RhCl(CO)2* + AlI2* → Rh(CO)2* + AlClI2* step on the (110) surface of RhAl with mixed Al/Rh termination by optB88-vdW//rev-vdW-DF2 (remark: this method puts whole depositions too far uphill; a pose with a barely broken bond is lower) => ΔE_rxn (species adsorbed separately) -0.81 eV
gaseous WO2(NEtMe)2 by PBE0-D3(BJ) => d(W-O), centre to ligand 1.714 angstrom, d(W-N), centre to ligand 1.934 angstrom, central W atomic charge from intrinsic atomic orbitals 1.77 e, QTAIM charge on the central W 2.78 e
gaseous SiEtCl3, name: trichloro(ethyl)silane by r2SCAN-D4//ωB97X-D3(BJ) (remark: not checked against measurements) => IE_v 10.53 eV, adiabatic ionization potential 9.80 eV, vertical detachment energy of the anion 2.53 eV
tantalum disilicide (TaSi2) [P6_222, no. 180], vacancy-mediated migration of Ag, on the Ta sublattice, in a pair with one Ta vacancy by RPBE on r2SCAN geometries (remark: the same calculation in r2SCAN missed its lab check; an upper bound; a lower path may be missing) => activation energy of diffusion at a fixed vacancy concentration 5.12 eV
2H-MoS2 (P63/mmc) with Br on 6.25% of the S sites (2.3×10²¹ cm⁻³), bulk layered crystal, periodic array of neutral dopants, at the undoped r2SCAN+rVV10 lattice, no spin-orbit coupling by TASK on r2SCAN+rVV10 geometries (remark: not checked against measurements; its carriers are neither clearly free nor bound) => magnetic moment per dopant atom 0.60 μ_B, Br local moment 0.04 μ_B, magnetic moment on the atoms neighboring Br 0.65 μ_B
reaction AlH(Cp)* → AlH* + (Cp)* on Al-terminated θ-CuAl2(001) by rev-vdW-DF2 (remark: this method missed its lab check) => forward barrier E_a,fwd, referenced to the adsorbed reactant 0.28 eV
a-InGaZnO (In:Ga:Zn = 2:3:1), Ga atom (neighbours O at 1.88, 1.88 and 1.88 Å; nearest metal Ga at 3.01 Å; 2.19 Å from the defect) with the most spin in its sphere at an O vacancy (charge +1; the missing O was bonded to 2 Ga and 1 Zn; nearest metals Ga at 1.8 Å, Zn at 2.1 Å, Ga at 2.2 Å, Zn at 2.8 Å and Ga at 3.2 Å) by LAK on r2SCAN geometries (remark: a learned potential made the glass; it may ionize in a larger cell; this form is never the stable one in HSE06) => s-orbital spin population in the atom's PAW sphere 0.141 electrons, n_p↑ − n_p↓ within the atomic PAW sphere 0.094 electrons, d-orbital spin population in the atom's PAW sphere 0.004 electrons
CH3C(O)OOH + SiHF(SiH3)2 reaction yielding CH3COOH + SiHF(SiH3)(OSiH3) in water, purely implicit solvation in pure water, undissociated molecules at 1 M by DLPNO-CCSD(T)/CBS//B3LYP-D4 plus ωB97M-V/SMD solvation (remark: checked against only a few measurements) => G(products) − G(reactants) at 25 °C -537.8 kJ/mol